First-principles data

Formula	Symmetry	Theory	Mean interband ε″ (800–2500 nm)
AgIn₂Ti	P4/mmm	r2SCAN	28
Cu₂RuSc₈	C2/m	r2SCAN	35
Ir₂Ni₂Ti₃	C2/m	r2SCAN	45
BLaNiRh₂	P4/mmm	r2SCAN	18
NiPt2Zn3	P4/mmm	r2SCAN	24
P₂Pd₂Rh₅Sc₃	I4/mmm	r2SCAN	30
ZrGeAs	P4/nmm	r2SCAN	18
Ta2MnCo9	P4/mmm	r2SCAN	46
GeIn₃Pd₁₂	P4/mmm	r2SCAN	34
Mg3Ag	Pmmn	r2SCAN	26
AgAu₆Sn₂	C2/m	r2SCAN	55
C₂InSnY₄	P-6m2	r2SCAN	15
ScYZn₂	P4/mmm	r2SCAN	15
YPt5Ge	P4/mmm	r2SCAN	18
GaNSc₂Ti	P4/mmm	r2SCAN	16
Sc5PTe4	R-3m	r2SCAN	12
Ag₆Pd₅Pt	Immm	r2SCAN	17
B₂Rh₅Sc₂Si	P4/mbm	r2SCAN	28
In₂MgZr	I4/mmm	r2SCAN	26
Ca₂Ge₂Pt	C2/m	r2SCAN	16
B₂InNb₄P	P-6m2	r2SCAN	34
Rh₉Ta₂W	P4/mmm	r2SCAN	34
Al₅GaTi₄	P4/m	r2SCAN	37
YHfSn	P4/nmm	r2SCAN	22
AlBa₂Ga₄Ge₃	P-4m2	r2SCAN	31
B₄HfNi₄	P4₂/nmc	r2SCAN	33
Au₂In₃PtScY₂	Amm2	r2SCAN	23
CdRh₂Th	P4/mmm	r2SCAN	21
Cu₃Ga₆Y₂	P-62m	r2SCAN	41
Am₃Bi	P6₃/mmc	r2SCAN+rVV10	26
W5Mo7	C2/m	r2SCAN	21
MnNiSi₂Y	I-4m2	r2SCAN	20